DFT results

## OH-terminated amorphous SiO2 (4.1 OH nm⁻²), band of the antisymmetric deformation of CH3 bonded to Si (4 modes per cell) at the reacting site after the step O-H* + SiMe3(OMe) → O-SiMe2(OMe)* + CH4, cell area 1.5 nm²
GGA-PBEsol results
remark: such values missed their lab check in r2SCAN+rVV10; one small patch, and a learned potential made the glass; the product may have lower forms
harmonic wavenumber (intensity-weighted mean): 1382 cm-1